Computed values

With DFT (r2SCAN), we obtain for BaBeSiO4 (space group Cm) a bulk modulus K of 96 GPa.

With DFT (r2SCAN), we obtain for orthorhombic BiNiHf (space group Pmma) a net magnetization of 0.00 μ_B/atom.

Calculations on monoclinic vanadium tetrachloride (space group P21/c) with r²SCAN+U yield a D_calc of 2.06 g cm⁻³ and a ΔE vs. competing phases of -29 meV atom⁻¹.

With DFT (r2SCAN), we obtain for ScNi2P2 (space group I4/mmm) a bulk modulus K of 170 GPa.